DFT results

Compound  Space group  Case  Functional  Remark  Result
MgBi₂  #12  -  HSE  -  calculated band gap 0.00 eV
Cs₂CuBrCl₆  #139  -  GGA-PBEsol  -  formation energy -1.11 eV per atom
LaRhPF  #129  -  DFT-LDA  doubtful: it includes the strain energy of another functional's geometry  formation energy -2.27 eV per atom
VTe5  Cmcm  sheet, 2 layers  r2SCAN+D3(BJ)  -  net magnetic moment 0.17 μB per atom
MgPb₄Se₅  #12  Li on the Pb site (site 1 of 2), substituted fraction x = 1/12  HSE  doubtful: it includes the strain energy of another functional's geometry  substitution energy -0.32 eV
La2Cu3Ga6  P-62m  (10-10) surface, 19.7 Å film  PET-OMat-S (machine-learned potential)  doubtful: the cells may differ in a second way, such as a distortion that only some of them made, so their differences needn't come from the stated change  surface energy 0.94 J/m²
VAu  P21/m  (100) surface, 5.5 Å film  HISS  doubtful: it includes the strain energy of another functional's geometry  surface energy 1.34 J/m²
(112̄0)-oriented MgPbSSe surface  #187  slab thickness = 6.0 Å  r²SCAN  -  surface energy 0.56 J/m²
Pd₃AuZn₄  #123  -  BEEF-vdW  doubtful: it includes the strain energy of another functional's geometry  formation energy -0.43 eV per atom
(100)-oriented Rh₅Ge₂Si surface  #55  slab thickness = 10.7 Å  r²SCAN  -  density of states within about 0.2 eV of the Fermi level 0.646 states/eV per atom
KInI₃  #146  -  PET-OMAD-S+D3(BJ) (machine-learned potential)  -  volume 39.5 Å³ per atom
Cs₂Li₃Br₅  #12  -  WC  doubtful: it includes the strain energy of another functional's geometry  formation energy -1.76 eV per atom
Ti₄AuIn₃  #123  Sn on the In site (site 2 of 2), substituted fraction x = 1/12  GGA-PBEsol  -  substitution energy -0.22 eV
Fr₂KAlCl₆  #225  -  PET-MAD-S 1.6 (machine-learned potential)  -  longitudinal speed of sound in a polycrystal 3.120 km/s; transverse speed of sound in a polycrystal 1.727 km/s; elastic Debye temperature 183.3 K
(100)-oriented CoIn₅ surface  #140  slab thickness = 6.9 Å  GGA-PBEsol  -  density of states within about 0.4 eV of the Fermi level 0.714 states/eV per atom
W2IrRhNi8  P-4m2  -  MACE-MPA-0 (machine-learned potential)  -  volume 12.0 Å³ per atom
Y₂Ni₂Se  #166  -  PET-OMat-S (machine-learned potential)  -  lowest optical phonon at the zone centre (negative if imaginary) 92.33 cm⁻¹
La₄Y₂PSb₅  #2  -  r²SCAN  -  density of states within about 0.4 eV of the Fermi level 0.128 states/eV per atom; energy of mixing from La6PSb5 and Y6PSb5 in the C2/m structure 14.15 meV/atom
Sc5Se4S  I4/m  Cl substituting for Se, 1 in 12  GGA-PBEsol  -  density of states within about 0.4 eV of the Fermi level 0.540 states/eV per atom
RhCo₃Al₄  #123  Ni on the Rh site, substituted fraction x = 1/4  DFT-LDA  doubtful: it includes the strain energy of another functional's geometry  substitution energy 1.00 eV
WMoS4  Pc  sheet, 1 layer  HSE06+D3  -  electron affinity 3.87 eV
Sn₃Br₂I₄  #164  neutral interstitial Li, 36-atom supercell, referenced to the pure elements  r2SCAN+rVV10  -  formation energy -0.44 eV
AgCo₄MnTe₂Se₆  #160  -  MACE-MPA-0 (machine-learned potential)  -  shear modulus (Hill average) 29.44 GPa; Young's modulus (Hill average) 78.68 GPa; highest zone-centre vibration of the computed cell 266.9 cm⁻¹; energy of mixing from AgCo4MnSe8 and AgCo4MnTe8 in the F-43m structure -5.139 meV/atom; Poisson's ratio (Hill average) 0.336; longitudinal speed of sound in a polycrystal 4.226 km/s
CuC₃NH₄I  #2  2D sheet, 1 layer thick  HSE06+D3  -  cleavage energy 0.19 J/m²